Formula & Symmetry & Case & Theory & Remark & Result \\
\hline
amorphous In-Zn mixed oxide with a molar In-to-Zn ratio of 1:1 & - & O atom (bonded to 1 In and 2 Zn; 2.87 Å from the defect) at interstitial H (charge +1; as a hydroxyl; nearest metals In at 2.4 Å, Zn at 2.4 Å, In at 2.7 Å, Zn at 2.7 Å and In at 2.7 Å) & HSE06 on r²SCAN geometries & such values missed their lab check; a learned potential made the glass; the sign means little, as η is near 1 & C_Q(¹⁷O) 4.00 MHz \\
the aqueous oxidation of the Si-As bond of SiF3-AsH2 (a cluster model of arsenic-doped silicon) by HO2⁻ & - & 3 further explicit waters, etchant at 1 mol/L, an alternative to the lowest path found, multistep oxidation & r²SCAN-D4/SMD//B3LYP-D4 & this method missed its lab check; rough, as a constrained structure stands in for a saddle & ΔG‡ at 25 °C (maximum rise in G from the reactants or any prior minimum) 45.3 kJ mol⁻¹ \\
Co(CO)$_{3}$(NO)(g) + 2 SiH$_{2}$Cl$_{2}$(g) = CoSi$_{2}$(s) + 3 CO(g) + NO(g) + 4 HCl(g) & - & - & ωB97M(2) with measured sublimation enthalpies and rev-vdW-DF2's formation energy of the solid & the same calculation in ωB97M-V missed its lab check & ΔH$_{r}$ at 298 K 5.63 eV \\
the aqueous equilibrium [Mn(C2HO4)(H2O)4]⁺ ⇌ [Mn(C2O4)(H2O)4] + H⁺ & - & ligand, in any protonation state: oxalate & r²SCAN-D4/SMD//B3LYP-D4 with no outer waters and a literature proton hydration energy & the same calculation in ωB97M-V/SMD missed its lab check; the method's mean absolute error on like measurements is 4.0 log units & acid dissociation exponent at 25 °C 0.0 \\
the aqueous oxidation of the Zn-S bond of Zn(OH)(H2O)2-SH (a cluster model of ZnS) by Br2 & - & 3 further explicit waters, etchant at 1 mol/L, multistep oxidation & PBE0-D3(BJ)/SMD//B3LYP-D4 & this method missed its lab check; in ωB97M-V/SMD it lies below a neighboring minimum, so is no barrier from that side; includes the metal's uptake of water; the metal may hold too few waters & Gibbs free energy change from the separate reactants to transition state 2 (Br–Br bond rupture with 2 H transfers) at 25 °C -50.3 kJ mol⁻¹ \\
amorphous InGaZnO_x (In/Ga/Zn molar ratio 1/3/6) & - & Zn atom (bonded to 4 O at 1.87 to 2.06 Å), quenched, defect-free, sample ID 7 & r²SCAN with semicore states & such values missed their lab check; a learned potential made the glass & ⁶⁷Zn NQCC (C_Q) 27.9 MHz \\
diamond-cubic Ge & - & S–vacancy pair (V$_\text{Ge}$–S$_\text{Ge}$), N↑ − N↓ equivalent to 1 μB at q = -1 and 0 μB at q = -2 & DD-r²SCAN & less sure for a partly filled level; depends on the cell's size; such values missed their lab check & FWHM at 0 K of the luminescence from electron capture by a centre of charge -1 0.07 eV; emission FWHM at 0 K for hole capture in charge state -2 0.06 eV \\
free-standing 1T-SnS$_{2}$ monolayer with an B interstitial inside the layer & - & - & r²SCAN+rVV10 & depends on the cell's size; a carrier spreads over the cell; not checked against measurements & E$_{f}$ (q = 0) vs. α-B 1.13 eV \\
monoclinic HfO$_{2}$ & - & pair made of a Ti dopant on a Hf site and a Si dopant on a Hf site (Ti$_\text{Hf}$–Si$_\text{Hf}$), charge +1, spin 1/2, about C1 symmetry, nucleus: O with 3 Hf at 2.04 to 2.14 Å, 4.8 Å from the atom with the most spin & HSE06 & a lower, rearranged state exists & principal component of A(¹⁷O) with the smallest absolute value -0.43 MHz; ¹⁷O principal hyperfine coupling constant (middle by magnitude) -0.57 MHz; ¹⁷O A-tensor eigenvalue of largest magnitude -13.8 MHz; core correction A$_{1c}$ to the ¹⁷O Fermi-contact hyperfine coupling 3.58 MHz \\
NiAl & Pm-3m & O adatom on the (110) surface, unreconstructed, with the step along [1-11], on the vicinal (5 4 -1) surface with terraces 10.5 Å wide, one O per 9.9 Å of step, with O at the step, bonded to 1 Al of the step's edge, 1 Al of the terrace and 1 Ni of the terrace & PBEsol & - & height h above the ideal (unrelaxed) step edge 1.06 Å; Δx from the unrelaxed step edge (+x towards the lower terrace) -1.45 Å; d$_{min}$(O-Al) 1.80 Å \\
an extra Ag atom in organosilicate glass (SiCOH) with CH2 as a quarter of its bridges & - & charge +1, mean over cells & PBEsol on r²SCAN geometries & not checked against measurements; the glass is a bond-switching model & energy barrier to migrate 10 Å from the most stable site 0.66 eV \\
α-Al2O3 & R-3c & Y on Al's site next to a vacancy of O, charge +2 & r2SCAN & such values missed their lab check & initial-state ΔBE(O 1s) vs. defect-free crystal (single atom at r = 3.1 Å from defect center) 0.42 eV; initial-state ΔBE(O 1s) vs. defect-free crystal (single atom at r = 3.2 Å from defect center) 1.19 eV; initial-state O 1s BE shift vs. pristine bulk (one atom at 3.6 Å from the defect center, lower-valued of 2 distinct environments there) 0.31 eV; initial-state ΔE$_{B}$(O 1s) w.r.t. perfect crystal (one atom at r = 3.6 Å from defect center, higher-valued of 2 site types at this r) 1.01 eV; initial-state O 1s BE shift vs. pristine bulk (one atom at 3.7 Å from the defect center, lower-valued of 2 distinct environments there) 1.06 eV; initial-state ΔE$_{B}$(O 1s) w.r.t. perfect crystal (one atom at r = 3.7 Å from defect center, higher-valued of 2 site types at this r) 1.14 eV \\